First-principles data

amorphous InGaZnO4 of low density (5.24 g/cm³), O atom (bonded to 3 Ga at 1.87 to 1.94 Å), defect-free, quenched sample 7 by HSE06 on r²SCAN geometries (remark: such values missed their lab check; a learned potential made the glass) -> quadrupole coupling C_Q of ¹⁷O 4.72 MHz